initially bare Si0.5Ge0.5(100), with buckled dimers (p(2×2)), after adsorbing 13.1 O per nm², removal of one surface atom as Ge(g), 1.23 nm² cell by HSE06//r²SCAN+rVV10 (remark: not checked against measurements; a rebuilt layer, which a real surface needn't reach; an upper bound; one random arrangement of the alloy) → removal energy at the easiest site found, with any ligands taken from the surface 4.11 eV
Br-substituted H/4H-SiC(000-1) (one H atop each outermost C, 12.2 H per nm² replaced), removal of one surface atom as SiBr4(g), 0.98 nm² cell by rev-vdW-DF2//r²SCAN+rVV10 (remark: not checked against measurements; a rebuilt layer, which a real surface needn't reach; an upper bound; on the hexagonally stacked one of this polytype's two terraces) → removal energy at the easiest site found, with any ligands taken from the surface -0.59 eV
initially bare Nb(110), after adsorbing 1.1 I per nm², removal of one surface atom as Nb(g), 0.92 nm² cell by r²SCAN+rVV10 (remark: not checked against measurements; an upper bound) → removal energy at the easiest site found, with any ligands taken from the surface 8.09 eV
initially bare diamond(100), with symmetric dimers (2×1), after adsorbing 7.9 Cl per nm², removal of one surface atom as CCl4(g), 1.01 nm² cell by HSE06//r²SCAN+rVV10 (remark: not checked against measurements; an upper bound; r2SCAN+rVV10's magnetism here may be an artefact) → removal energy at the easiest site found, with any ligands taken from the surface 9.30 eV
initially bare m-HfO2(-111) after substitution of 6.9 O/nm² by 2 Br per O removed, removal of one surface atom as HfBr4(g), 1.31 nm² cell by RPBE//r²SCAN+rVV10 (remark: not checked against measurements; a rebuilt layer, which a real surface needn't reach; an upper bound) → removal energy at the easiest site found, with any ligands taken from the surface -1.30 eV
H-passivated Ge(110) (one H per top Ge atom) in which 0.7 H/nm² have been swapped for Cl, removal of one surface atom as GeCl(g), 1.36 nm² cell by HSE06//r²SCAN+rVV10 (remark: not checked against measurements; an upper bound) → removal energy at the easiest site found, with any ligands taken from the surface 4.36 eV
otherwise bare NiSi(010) slab (Pnma, with b the smallest lattice parameter) carrying 3.5 O adatoms per nm², removal of one surface atom as SiO(g), 1.13 nm² cell by RPBE//r²SCAN+rVV10 (remark: not checked against measurements; a rebuilt layer, which a real surface needn't reach; an upper bound; the starting surface has a lower form) → removal energy at the easiest site found, with any ligands taken from the surface 3.45 eV
Br-covered Ru(10-10) at a coverage of 8.7 Br atoms/nm², starting from the clean surface, removal of one surface atom as Ru(g), 0.92 nm² cell by r²SCAN+rVV10 (remark: not checked against measurements; an upper bound; its electronic state is in doubt; r2SCAN+rVV10's magnetism here may be an artefact) → removal energy at the easiest site found, with any ligands taken from the surface 7.39 eV
Cl-covered Au(111) at a coverage of 4.6 Cl atoms/nm², starting from the clean surface, removal of one surface atom as AuCl3(g), 0.87 nm² cell by rev-vdW-DF2//r²SCAN+rVV10 (remark: not checked against measurements; an upper bound) → removal energy at the easiest site found, with any ligands taken from the surface 3.93 eV
initially bare Al(100), after adsorbing 3.1 Br per nm², removal of one surface atom as AlBr(g), 1.27 nm² cell by RPBE//r²SCAN+rVV10 (remark: not checked against measurements; a rebuilt layer, which a real surface needn't reach; an upper bound) → removal energy at the easiest site found, with any ligands taken from the surface 1.58 eV
Br-covered Rh(100) at a coverage of 3.5 Br atoms/nm², starting from the clean surface, removal of one surface atom as RhBr3(g), 1.15 nm² cell by r²SCAN+rVV10 (remark: not checked against measurements; an upper bound; its electronic state is in doubt) → removal energy at the easiest site found, with any ligands taken from the surface 9.26 eV
(10-10) face of β-Si3N4 (4.5 NH2 + 4.5 NH per nm²) after adsorption of 3.0 HF per nm², removal of one surface atom as NH3(g), 1.32 nm² cell by RPBE//r²SCAN+rVV10 (remark: not checked against measurements; an upper bound) → removal energy at the easiest site found, with any ligands taken from the surface 0.04 eV
GaN(0001) (0.75 ML NH2 and 0.25 ML NH3 filling the Ga top sites) + 7.6 HF adsorbed per nm², removal of one surface atom as NH3(g), 1.05 nm² cell by r²SCAN+rVV10 (remark: not checked against measurements; an upper bound; the polar slab has an unscreened field) → removal energy at the easiest site found, with any ligands taken from the surface 0.46 eV
Br-covered Ag(111) at a coverage of 4.6 Br atoms/nm², starting from the clean surface, removal of one surface atom as AgBr(g), 0.86 nm² cell by RPBE//r²SCAN+rVV10 (remark: not checked against measurements; an upper bound) → removal energy at the easiest site found, with any ligands taken from the surface 1.85 eV
initially bare ZrN(100), after replacing 2.4 N per nm² by 3 F each, removal of one surface atom as NF3(g), 0.84 nm² cell by rev-vdW-DF2//r²SCAN+rVV10 (remark: not checked against measurements; an upper bound) → removal energy at the easiest site found, with any ligands taken from the surface 16.59 eV
F-covered GaAs(110) at a coverage of 8.9 F atoms/nm², starting from the clean surface, removal of one surface atom as AsF3(g), 1.35 nm² cell by r²SCAN+rVV10 (remark: not checked against measurements; a rebuilt layer, which a real surface needn't reach; an upper bound) → removal energy at the easiest site found, with any ligands taken from the surface 3.61 eV
initially bare In0.5Ga0.5As(110), after adsorbing 16.5 Cl per nm², removal of one surface atom as GaCl3(g), 1.46 nm² cell by rev-vdW-DF2//r²SCAN+rVV10 (remark: not checked against measurements; a rebuilt layer, which a real surface needn't reach; an upper bound; the alloy is an ordered stand-in) → removal energy at the easiest site found, with any ligands taken from the surface 0.71 eV
initially bare Cu2O(111) surface at HCl coverage of 4.8 nm⁻², removal of one surface atom as H2O(g), 1.24 nm² cell by r²SCAN+rVV10 (remark: not checked against measurements; a rebuilt layer, which a real surface needn't reach; an upper bound) → removal energy at the easiest site found, with any ligands taken from the surface 0.81 eV
initially unpassivated silicon (111), 2×2 adatom model with rest atoms, after adsorbing 10.4 iodine atoms per nm², removal of one surface atom as SiI2(g), 1.53 nm² cell by RPBE//r²SCAN+rVV10 (remark: not checked against measurements; a rebuilt layer, which a real surface needn't reach; an upper bound) → removal energy at the easiest site found, with any ligands taken from the surface 1.17 eV
hydroxylated α-Al2O3(1-102), with 4.1 terminal OH and 4.1 bridging OH per nm², after adsorbing 6.6 HCl per nm², removal of one surface atom as H2O(g), 1.22 nm² cell by HSE06//r²SCAN+rVV10 (remark: not checked against measurements; a rebuilt layer, which a real surface needn't reach; an upper bound; the starting surface has a lower form) → removal energy at the easiest site found, with any ligands taken from the surface 0.35 eV
SrO-terminated tetragonal SrTiO3 (001), originally clean, after adsorbing 9.9 HCl per square nanometre, removal of one surface atom as H2O(g), 1.21 nm² cell by r²SCAN+rVV10 (remark: not checked against measurements; a rebuilt layer, which a real surface needn't reach; an upper bound) → removal energy at the easiest site found, with any ligands taken from the surface 1.45 eV
rearranged form of fluorinated wurtzite ZnO(10-10), with F, after adsorbing 0.7 HF per nm², removal of one surface atom as ZnF2(g), 1.34 nm² cell by RPBE//r²SCAN+rVV10 (remark: not checked against measurements; a rebuilt layer, which a real surface needn't reach; an upper bound) → removal energy at the easiest site found, with any ligands taken from the surface 2.40 eV
Cl-covered Ir(100) at a coverage of 13.6 Cl atoms/nm², starting from the clean surface, removal of one surface atom as IrCl3(g), 1.18 nm² cell by RPBE//r²SCAN+rVV10 (remark: not checked against measurements; a rebuilt layer, which a real surface needn't reach; an upper bound) → removal energy at the easiest site found, with any ligands taken from the surface 1.75 eV
initially bare NbN(100), after replacing 2.6 N per nm² by 3 F each, removal of one surface atom as NbF5(g), 0.78 nm² cell by RPBE//r²SCAN+rVV10 (remark: not checked against measurements; an upper bound) → removal energy at the easiest site found, with any ligands taken from the surface 2.48 eV